First-principles data

Formula  Symmetry  Case  Theory  Remark  Surface energy [J/m2]  observed
wurtzite MgTe(10-10) surface  P63mc, #186  16.0 Å thick  PET-OMAD-S+D3(BJ) (machine-learned potential)  -  0.50  -
TiGeSi  C2/c  (001) surface, 6.5 Å film  PBEsol  doubtful: it includes the strain energy of another functional's geometry  1.96  -
TiSiO4(100) surface  C2/m, #12  4.4 Å thick  r2SCAN  -  1.29  -
Ruddlesden-Popper SnBa2O4(001) surface  I4/mmm, #139  19.9 Å thick  PBE  -  0.59  -
ordered Ga0.2Al0.8As(010) surface  Cm, #8  8.0 Å thick  PBEsol+D3(BJ)  doubtful: it includes the strain energy of another functional's geometry  1.04  -
pyrite-type NiAs2  Pa-3  (001) surface, 8.7 Å film  PET-OMat-S (machine-learned potential)  -  0.67  -
AlGa3As2Sb2(11-20) surface  P3m1, #156  4.2 Å thick  PBE  -  0.36  -
VSi  Amm2  (010) surface, 6.0 Å film  CHGNet 0.3.0 (machine-learned potential)  doubtful  1.67  -
BiLiO3(11-20) surface  R-3c, #167  5.5 Å thick  MACE-MPA-0 (machine-learned potential)  -  0.79  -
SnSiO4  P-421m  (100) surface, 4.4 Å film  PET-OMat-S (machine-learned potential)  -  0.25  -
wurtzite InSb(11-20) surface  P63mc, #186  4.7 Å thick  PET-OMat-S+D3(BJ) (machine-learned potential)  -  0.46  -
BP  R-3m  (11-20) surface, 8.1 Å film  PBEsol  doubtful: it includes the strain energy of another functional's geometry  2.16  -
GaCuSeTe(010) surface  Cc, #9  12.3 Å thick  PBE  doubtful: it includes the strain energy of another functional's geometry  0.27  -
pseudobrookite Ti2MgO5(001) surface  -  15.2 Å thick  SevenNet-l3i5 (machine-learned potential)  -  1.05  -
NiPdSi2(110) surface  P4mm, #99  4.6 Å thick  PET-OMat-S (machine-learned potential)  -  0.75  -
TaC  F-43m  (110) surface, 10.2 Å film  r²SCAN+rVV10  doubtful: it includes the strain energy of another functional's geometry  2.64  TaC (phase not stated): mean surface energy = 1.29 J/m² (1373 K)
WMoN2  P3m1  (11-20) surface, 7.3 Å film  PBE  doubtful: it includes the strain energy of another functional's geometry  1.24  -
ZrSe2(100) surface  Pca21, #29  6.7 Å thick  PBEsol  -  0.85  -
ZnNaSb(100) surface  P4/nmm, #129  6.6 Å thick  PET-OMat-S (machine-learned potential)  -  0.30  -
HfSiO4(001) surface  P21/c, #14  7.5 Å thick  PBEsol  doubtful: it includes the strain energy of another functional's geometry  1.27  -
Cd2P3I  C2/c  (001) surface, 7.4 Å film  PET-OMAD-S+D3(BJ) (machine-learned potential)  -  0.99  -
BaSeS3(100) surface  P21/m, #11  21.7 Å thick  PET-OMat-S (machine-learned potential)  -  0.22  -
orthorhombic BaI2(001) surface  -  21.1 Å thick  r2SCAN  doubtful: it includes the strain energy of another functional's geometry  0.18  -
AlCuPt(010) surface  Ima2, #46  6.5 Å thick  RPBE  doubtful: it includes the strain energy of another functional's geometry  1.17  -